ZrTiSSe3 [Pm], +0.5% uniaxial strain along [001]
functional: r2SCAN+rVV10
distance from S to its farthest first-shell neighbor: 2.548 Å
mean transverse normal strain: -0.101 %

Cu2Au2Sn [P3m1]
functional: PET-MAD-S 1.6 (machine-learned potential)
volume: 17 Å³ per atom

SnMn₇ [I4/mmm, tetragonal]
functional: DFT-r2SCAN
remark: not the ground state; doubtful
isotropic aggregate VS: 2.632 km/s
Debye temperature from elastic wave velocities: 348.2 K

Ni₇Pt [P6̄m2, hexagonal], [112̄0] axis strained uniaxially by +1.5%
functional: MS-B86bl
electronic DOS in a window of about ±0.2 eV centered on the Fermi energy: 1.220 states/eV per atom
spin polarization P close to the Fermi level: -71.91 %
largest atomic spin magnetic moment: 0.804 Bohr magnetons